First-principles data

## trigonal SrCd₂Sb₂ (No. 164), (112̄0) surface plane, 9.6 Å film
PBE results
VBM depth below vacuum: 4.0 eV

## CdSiP₂, film, in (112̄0) orientation,, about 8 Å thick (on the ordered crystal's own axes), with As for the outermost P
AM05 results
VBM depth below vacuum: 4.9 eV